Computed values

Crystal, Case, Theory, Remark, 0 K dissociation energy [eV]
unimolecular decomposition of isolated CuO⁺ to Cu and O⁺, -, ωB97M-V//ωB97X-D3(BJ), not checked against measurements, 7.35
gas-phase dissociation AlMe(nBu)⁺ → Al(nBu) + CH3⁺, -, ωB97M-V//ωB97X-D3(BJ), not checked against measurements, 6.09
the gas-phase dissociation Rh(EtCp)(CO)⁺ → Rh(CO)⁺ + EtCp, -, ωB97M-V//ωB97X-D3(BJ), not checked against measurements, 4.00
gas-phase dissociation HfCpBr⁻ → HfCp⁻ + Br, -, ωB97M-V//ωB97X-D3(BJ), not checked against measurements, 5.18
the gas-phase dissociation La(iPr-fmd)⁺ (rearranged) → La + iPr-fmd⁺ (rearranged), "iPr-fmd: N,N'-diisopropylformamidinato", ωB97M-V//ωB97X-D3(BJ), not checked against measurements; an atom's spin-orbit lowering may be too small, 5.52
dissociation of gaseous VO(OH)3⁻ into VO(OH)2⁻ and OH, -, ωB97M-V//ωB97X-D3(BJ), "not checked against measurements; unsure, as CCSD(T) disagrees", 4.17
gas-phase dissociation CF3CH=CF2⁻ → CF3CHCF + F⁻, "parent molecule: 1,1,3,3,3-pentafluoropropene", ωB97M-V//ωB97X-D3(BJ), not checked against measurements, 2.24
gas-phase dissociation SnMe3(OiPr)⁻ → SnMe2(OiPr)⁻ + CH3, -, ωB97M-V//ωB97X-D3(BJ), not checked against measurements; the ion is at best metastable, 0.64
FeF(CO)2 + CO⁺ product channel in the gas-phase dissociation of FeF(CO)3⁺, -, ωB97M-V//ωB97X-D3(BJ), not checked against measurements; a ground state's spin is unsure, 7.55
gas-phase dissociation MgMe(OH)⁺ → Mg(OH)⁺ + CH3, -, ωB97M-V//ωB97X-D3(BJ), not checked against measurements, 1.13
gas-phase dissociation ZrEt⁻ → Zr⁻ + C2H5, -, ωB97M-V//ωB97X-D3(BJ), not checked against measurements; an atom's spin-orbit lowering may be too small, 2.65
gas-phase dissociation MoOCl(OiPr)⁻ → MoO(OiPr) + Cl⁻, -, ωB97M-V//ωB97X-D3(BJ), not checked against measurements, 2.38
gas-phase dissociation HfEtCl2⁺ (rearranged) → HfCl2⁺ + C2H5, -, ωB97M-V//ωB97X-D3(BJ), not checked against measurements, 3.75
Cl loss from RuCl2Br⁺ to give RuClBr⁺ in the gas phase, -, ωB97M-V//ωB97X-D3(BJ), not checked against measurements; a ground state's spin is unsure, 2.38
the gas-phase dissociation HNEtMe⁺ → NEtMe⁺ (rearranged) + H, parent molecule: ethylmethylamine, ωB97M-V//ωB97X-D3(BJ), not checked against measurements, 1.05
gas-phase dissociation ZnEt2(NH3)⁻ (in loosely held pieces) → ZnEt(NH3)⁻ (as loosely held pieces) + C2H5, -, ωB97M-V//ωB97X-D3(BJ), not checked against measurements; more diffuse functions might bind the anion more; the ion is at best metastable; a dipole-bound anion wouldn't show in this basis, 1.54